Simulation summary

Q: What does HSE06 hybrid DFT give for Al5AsSb4 in I-4?
A: The computed largest energy gap near the Fermi level is 1.824 eV and the computed energy separation between the highest filled and lowest empty states is 1.824 eV.

Q: What does SevenNet-l3i5+D3(BJ) (machine-learned potential) give for the (100) surface of BaCuSeF in P4/nmm (6.2 Å film)?
A: The E_surf is 0.61 J/m².

Q: What does r2SCAN+SOC give for a neutral Cu monovacancy in triclinic Cu₂ZnSiSSe₃ in No. 1 (40-atom cell, from the pure elements) (remark: doubtful: it includes the strain energy of another functional's geometry)?
A: The energy of formation is 0.34 eV.

Q: What does r2SCAN meta-GGA give for the (112̄0) surface plane of trigonal BaFeO₆I in No. 149 (5.2 Å film) (remark: not the ground state)?
A: The highest spin moment of any atom is 2.081 μB.

Q: What does DFT (PBEsol) give for the (100) surface plane of tetragonal Co₂WSi₂ in No. 139 (5.3 Å film)?
A: The electron work function is 4.87 eV.

Task: estimate the optB88-vdW result for trigonal Al₅Si in No. 157.
Answer: DOS within ~0.4 eV of EF 0.432 states/eV per atom

Task: estimate the GW (G₀W₀@r2SCAN) result for BiSbOS2 in Cmc21.
Answer: median of the energy distribution of optical transitions 4.547 eV

Task: estimate the HSEsol+SOC result for hexagonal Y₂LuScO₆ in No. 187.
Answer: computed minimum direct band gap 4.862 eV and hole effective mass mh* harmonically averaged over directions 0.941 m₀